According to RPBE on rescaled r2SCAN geometries, the Ni_Cu + O_i defect complex in Cu (space group Fm3̄m) (108-site supercell, 1.87 Å apart, sharing 4 host neighbours, O beside 5 Cu) (remark: not checked against measurements) has an E_bind (> 0 attractive, < 0 repulsive) of 0.052 eV.
At the LDA on PBEsol geometries level, randomly located oxygen interstitial defects (O_i) in NiSi₂ (nickel silicide) (space group Fm3̄m) (5.8 per 100 lattice sites) (remark: not fully relaxed) shows a Fermi-level DOS per atom of 0.29 states/(eV atom).
At the r²SCAN level, hydrogen interstitial (H_i) in a-In-Ga-Zn-O with In:Ga:Zn = 3:2:1 (charge -1, with H bonded to In at 1.76 Å, Zn at 2.08 Å, and 2.53 Å from the nearest O) (remark: a learned potential made the glass; this method's wavenumbers just missed their lab check) shows a wavenumber of the stiffest harmonic H mode of 1630 cm⁻¹ and a Bader charge of H of -0.39 e.
According to PBEsol on r2SCAN+rVV10 geometries, Ruddlesden-Popper Sr2TiO4 with 2 La for Sr and 2 Al for Ti in 4 formula units (lowest arrangement found, stress-free, space group Pmma, the ideal Ruddlesden-Popper cell's axes a ≤ b) (remark: not checked against measurements) has an average BEC of O along a of -2.54 e, a mean Born charge of oxygen in the b direction of -2.54 e and an average dynamical effective charge of oxygen in the c direction of -2.53 e.
At the harmonic transition-state theory on rev-vdW-DF2 level, the elementary step O₂* → 2O* on Rh(111) with an O precoverage of 11.9 × 10¹⁴ atoms/cm² (1.01 nm² cell) (remark: this method missed its lab check on clean surfaces' barriers) shows a log10 of the forward rate constant in s⁻¹ at 200 °C of 9.0, a log10 of the forward rate constant in s⁻¹ at 300 °C of 9.7, a log10 of the forward rate constant in s⁻¹ at 400 °C of 10.2 and a lg(k_rev/s⁻¹) at 300 °C, site-normalised, unit coverages of -2.7.
At the r²SCAN level, ruthenium on the aluminum site (RuAl) in Cu-Al compound CuAl (space group C2/m) (the 2d Al site, cell with β = 125°) (remark: not checked against measurements) shows a formation energy relative to the most stable Ru site in the extreme Cu-rich limit, where a native defect has zero formation energy of 1.38 eV, a formation energy relative to the most stable Ru site in the extreme Al-rich limit, where a native defect has zero formation energy of 2.28 eV and a formation energy above that of the most favorable Ru site, for chemical potentials at the middle of their allowed range of 1.83 eV.
At the r2SCAN-D4/SMD//B3LYP-D4 with 12 explicit outer waters level, the aqueous half-reaction [MnF4(H2O)2]⁻ + e⁻ ⇌ [MnF4(H2O)2]²⁻ (remark: the method's mean absolute error on like measurements is 0.30 V) shows a standard redox potential (vs. SHE) of -0.04 V.
At the binary-encounter-Bethe (BEB) theory on Hartree-Fock orbitals with an ωB97M-V threshold level, gaseous ZrF(NMe2)2 (name: bis(dimethylamido)fluorozirconium) (remark: not checked against measurements; Hartree-Fock's electronic state may differ from DFT's) shows a Maxwellian electron-impact ionization rate coefficient at Te = 2 eV of 1.5e-15 m³/s, a Maxwellian electron-impact ionization rate coefficient at Te = 3 eV of 7e-15 m³/s, a Maxwellian electron-impact ionization rate coefficient at Te = 5 eV of 3.2e-14 m³/s and a Maxwellian electron-impact ionization rate coefficient at Te = 10 eV of 1.5e-13 m³/s.
According to HISS, an interstitial silver atom (Agᵢ) in β-Si₃N₄ (net spin 1 μB at charge 0 and 0 μB at charge -1) (remark: such values missed their lab check) has a relaxation energy in charge state 0, from the equilibrium geometry of charge state -1 of 1.17 eV, a Huang–Rhys factor in charge state 0, starting from the geometry of charge state -1 of 23, a 1D effective phonon energy ħΩ, charge 0, 0/-1 CCD of 45 meV, a relaxation energy in charge state -1, from the equilibrium geometry of charge state 0 of 0.86 eV, a Huang–Rhys factor in charge state -1, starting from the geometry of charge state 0 of 17 and a 1D effective phonon energy ħΩ, charge -1, 0/-1 CCD of 42 meV.
According to r2SCAN + transition-state theory, interstitial hydrogen in amorphous gallium zinc oxide (Ga:Zn = 1:1) (162-atom sample no. 4) (remark: a learned potential made the glass; not checked against measurements) has an isotope ratio of diffusion coefficients DH/DD at T = 100 °C of 3.2, an isotope ratio of diffusion coefficients DH/DD at T = 200 °C of 2.4, an isotope ratio of diffusion coefficients DH/DD at T = 300 °C of 2.0 and an isotope ratio of diffusion coefficients DH/DD at T = 400 °C of 1.9.
According to LAK on r2SCAN geometries, an O atom (bonded to 1 In, 1 Ga and 1 Zn at 1.79 to 2.10 Å) in low-density a-InGaZnO₄ (ρ = 5.53 g/cm³) (defect-free, quenched sample 8) (remark: such values missed their lab check; a learned potential made the glass) has a ¹⁷O C_Q of 3.70 MHz.
According to HSE06 on r2SCAN geometries, a Zn atom (neighbours O at 1.88, 1.91 and 1.97 Å; nearest metal Ga at 2.88 Å; 2.0 Å from the defect) at an O vacancy (charge +1; the missing O was bonded to 1 Ga and 3 Zn; nearest metals Ga at 1.6 Å, Zn at 2.0 Å, Zn at 2.1 Å, Zn at 2.3 Å and Zn at 3.3 Å) in In-Ga-Zn oxide (amorphous, 1:1:2 metal atomic ratio) (remark: not checked against measurements; a learned potential made the glass; the isotropic part lacks core polarization; this form is never the stable one in HSE06) has a ⁶⁷Zn Fermi contact coupling constant of 24.4 MHz, a smallest-magnitude principal value of the ⁶⁷Zn hyperfine tensor of 17.2 MHz, an intermediate-magnitude ⁶⁷Zn A-tensor principal component of 21.8 MHz and a largest-magnitude principal value of the ⁶⁷Zn hyperfine tensor of 34.2 MHz.